compound, symmetry, case, functional, remark, result, expt.
monoclinic LaCl (lanthanum chloride), C2/m, -, optPBE-vdW, -, electronic DOS in a window of about ±0.4 eV centered on the Fermi energy 1.126 states/eV per atom, -
monoclinic Na2LiAg2AuC6, C2, -, PBEsol, -, mh* (harmonic average over directions) 2.076 m_0; arithmetic mean of the Voigt and Reuss shear moduli 16.01 GPa; polycrystalline Young's modulus (Hill) 41.54 GPa; maximum zone-centre phonon frequency ω_max of the modelled cell 1981 1/cm; ΔH_mix relative to Na2LiAg3C6 (R32) and Na2LiAu3C6 (R32) -1.318 meV atom⁻¹; isotropic Poisson ratio (VRH) 0.298, -
hexagonal TaZrVN3 (tantalum zirconium vanadium nitride), P-6, -, BEEF-vdW, -, formation energy -1.04 eV per atom, -
monoclinic Ba3SrPb2S8 (barium strontium lead sulfide), C2, at the lattice parameters of Ba3SrSn2S8, PBEsol, -, calculated energy band gap 1.44 eV, -
tetragonal intermetallic AlSc2Zr, P4/mmm, -, HSE06, -, calculated energy band gap 0.00 eV, -
orthorhombic VCrB4 (vanadium chromium boride), Pmmm, -, LDA, -, electronic DOS in a window of about ±0.4 eV centered on the Fermi energy 0.569 states/eV per atom; maximum atom-resolved spin moment 0.000 μB, -
monoclinic Li2Tl2STe2Se, C2, -, HSE06, -, volume per atom 29.4 Å³ per atom, -
monoclinic Hf2Se3Te, Cm, under 8 GPa, rev-vdW-DF2, -, volume per atom 22.8 Å³ per atom, -
trigonal Ga4Te3Se, P3m1, applied [0001]–[11-20] shear of +0.75%, MACE-MPA-0+D3(BJ) (machine-learned potential), -, lowest zone-center optical phonon frequency (negative if imaginary) 22.96 1/cm, -
rhombohedral Ga3Al2PSb4, R3m, -, HISS, doubtful, calculated min. direct gap 0.359 eV, -
Na2S, P42/mnm, -, HSE06, -, calculated energy band gap 2.82 eV, -
trigonal V3WGa2C2 (vanadium tungsten gallium carbide), P3m1, -, optB88-vdW, -, calculated energy band gap 0.00 eV, -
tetragonal NbSbP2O10, P4mm, -1.6% biaxial strain parallel to (001), PET-MAD-S 1.6 (machine-learned potential), -, strain energy Es 7.326 meV atom⁻¹; mean in-plane stress (negative in compression) -6.368 GPa, -
monoclinic MgSbTe2Br, C2/m, -, PBEsol, -, static dielectric constant κ 25.4, -
cuprite Cu2O, -, +2.25% [111] uniaxial strain, HSE06, -, calculated energy band gap 2.02 eV, unstrained Cu2O (Pn-3m): band gap = 2.1 eV (298 K)
tetragonal intermetallic Zr4PdZn, P4/mmm, -, PBEsol, -, compression modulus 120 GPa, -